Calculated properties

Task: estimate the DFT-LDA result for Sc2SeSn (R-3m, no. 166).
Answer: E_f -1.19 eV/atom

Q: What does optB86b-vdW give for Hf2MgN (Cmcm) (remark: doubtful: it includes the strain energy of another functional's geometry)?
A: The E_f is -0.94 eV/atom.

Task: estimate the HSE06 hybrid DFT result for N3RuW2 (Cm, no. 8) (remark: doubtful: it includes the strain energy of another functional's geometry).
Answer: E_f -0.06 eV/atom

Task: estimate the r2SCAN meta-GGA result for Ag2Al2S3Te (C2, no. 5).
Answer: E_f -0.78 eV/atom